DFT results

Ce2Ni2Al3Si5 in Cm, No. 8 by OFR2 (remark: doubtful: the average over energy may be far from the value at the Fermi level itself, and can even change the other way) → density of states within about 0.4 eV of the Fermi energy 0.924 states/eV per atom
BaVF6 in R-3m, No. 166 by HISS → theoretical E_g 4.72 eV
Zn3PbSe4 in Pm-3m by HISS → theoretical E_g 0.00 eV
zinc-blende AlN, palladium-for-aluminum substitution, 1 in 27 by r²SCAN+rVV10 → energy of substitution 7.24 eV
Tl3In3Ga2C6 in Pm, No. 6 by HSE06 → theoretical E_g 0.00 eV
K3MoO3F3 in R3, No. 146, tantalum-for-molybdenum substitution, 14.3% Ta by HSE06 → unit-cell edge length a 6.260 Å, cell length c 15.52 Å, ⟨d_NN⟩ (dopant site, 3-fold coordination) 1.860 Å, ΔV/V (per-atom volumes) 0.516 %
stannite Ag2ZnSnS4 by r²SCANh → theoretical widest gap in the density of states around E_F 1.284 eV, theoretical HOMO-LUMO gap 1.284 eV
NiBi2(110) in Pa-3, No. 205, 6.9 Å film by r²SCAN+rVV10 → density of states within about 0.4 eV of the Fermi energy 0.495 states/eV per atom
Mn4AlSnC2 in P-6m2, No. 187 by BLYP (remark: not the ground state) → density of states within about 0.4 eV of the Fermi energy 0.668 states/eV per atom, DOS spin polarization near E_F -33.39 %, max. atomic spin moment m_s 2.354 μB
InCrBF6 in P1, No. 1, oxygen-for-fluorine substitution (site 4 of 6), 16.7% O by PBEsol+DMFT → largest long-lived d-shell local moment in the paramagnetic state 3.250 μB, maximum equal-time d-shell moment 3.380 μB
Heusler MnCo2Si in Fm-3m, No. 225 by PBEsol+DMFT → largest long-lived d-shell local moment in the paramagnetic state 3.275 μB, maximum equal-time d-shell moment 3.480 μB
LiInSi2O6 clinopyroxene, tin-for-indium substitution, 1 in 4 by PBEsol → energy of substitution 1.57 eV
L12 Pt3Sn in Pm-3m, Al substituting for Pt, 1 in 24 by r2SCAN → density of states within about 0.4 eV of the Fermi energy 0.347 states/eV per atom
TlCrOsO6(11-20) in P312, No. 149, 7.6 Å film by PBEsol → max. atomic spin moment m_s 1.150 μB
CdZnS2 in P-4m2, (100) surface, 13.8 Å film by PBEsol → electron affinity χ 4.26 eV
Ca2LaZn3(110) in P4/mmm, No. 123, 10.2 Å film by BEEF-vdW → work function 3.14 eV